Simulation summary

* C5H6N2S (C2/c): r²SCAN+rVV10 elastic constant C46 -3.6 GPa
* NiSiO3 (C2/c): r²SCAN+U avg. Bader charge (Ni) 1.38 e, avg. Bader charge (Si) 3.33 e, avg. Bader charge (O) -1.57 e
* CuAu2Ga2 (Cmc21): r2SCAN avg. Bader charge (Cu) 0.18 e, avg. Bader charge (Au) -0.68 e, avg. Bader charge (Ga) 0.60 e
* MgTiTa (P4/nmm): r2SCAN size of the Ti NMR quadrupolar coupling CQ 7.38 MHz, highest-frequency Ti NQR line 1.58 MHz, tantalum electric field gradient (Vzz) 12.3 ×10²¹ V/m², EFG asymmetry parameter η at the Ta site 0.00, size of the Ta NMR quadrupolar coupling CQ 940 MHz, highest-frequency Ta NQR line 201 MHz
* AgMoO3F (P21/m): r2SCAN avg. Bader charge (Ag) 0.85 e, avg. Bader charge (Mo) 2.80 e, avg. Bader charge (O) -0.97 e, avg. Bader charge (F) -0.73 e
* Sr4InN (Cmcm): r²SCAN+rVV10 indium electric field gradient (Vzz) 5.46 ×10²¹ V/m², EFG asymmetry parameter η at the In site 0.77, size of the In NMR quadrupolar coupling CQ 102 MHz, highest-frequency In NQR line 16.1 MHz, nitrogen electric field gradient (Vzz) 0.96 ×10²¹ V/m², EFG asymmetry parameter η at the N site 0.88
* TlLuBeS3 (Cmcm): r²SCAN shifted to the HSE06 gap refractive index n (λ → ∞) 2.40, optical dielectric constant 5.77, real refractive index (589 nm) 2.53, static electronic birefringence 0.053, 589 nm birefringence 0.065, constringence 15
* Y2ScPt7P3 (I-4m2): HSE06 calculated E_gap 0.00 eV